Simulation summary

transition-state theory on HSE06-D3(BJ)//r²SCAN+rVV10 predicts that the reaction O-H* + WF6 → O-WF5* + HF (first ligand exchange) on hydroxylated α-cristobalite SiO2(101) with 4.9 single silanols per nm² (A = 1.63 nm² per surface cell) (remark: r2SCAN+rVV10 missed its lab check on barriers) has a log₁₀ of the rate of crossing the barrier from the gas, per free site, in s⁻¹, at p = 1 Torr and T = 100 °C of -6.2, a log₁₀ of the rate of crossing the barrier from the gas, per free site, in s⁻¹, at p = 1 Torr and T = 200 °C of -4.9, a log₁₀ of the rate of crossing the barrier from the gas, per free site, in s⁻¹, at p = 1 Torr and T = 300 °C of -4.1, a log₁₀ of the rate of crossing the barrier from the gas, per free site, in s⁻¹, at p = 1 Torr and T = 400 °C of -3.5, a log10 of the rate constant in s⁻¹ from the adsorbed state at 100 °C of -0.1 and a log10 of the rate constant in s⁻¹ from the adsorbed state at 200 °C of 2.1.

transition-state theory on HSE06-D3(BJ)//r²SCAN+rVV10 gives the reaction Si2H6(g) → Si2H5* + H* (dissociative adsorption; Si2H5 goes to the Si rest atom and H to the Si adatom) at an adatom and the nearest rest atom (bare Si and bare Si) on clean Si(111)-2×2 with adatoms (1.54 nm² cell) (remark: r2SCAN+rVV10 missed its lab check on barriers; a lower path may exist) a log₁₀ of the rate of crossing the barrier from the gas, per free site, in s⁻¹, at p = 1 Torr and T = 400 °C of 1.3, a log₁₀ of the rate of crossing the barrier from the gas, per free site, in s⁻¹, at p = 1 Torr and T = 600 °C of 1.5, a log₁₀ of the rate of crossing the barrier from the gas, per free site, in s⁻¹, at p = 1 Torr and T = 800 °C of 1.7, a log₁₀ of the rate of crossing the barrier from the gas, per free site, in s⁻¹, at p = 1 Torr and T = 1000 °C of 1.9, a log10 of the rate constant in s⁻¹ from the adsorbed state at 400 °C of 7.6 and a log10 of the rate constant in s⁻¹ from the adsorbed state at 600 °C of 8.6.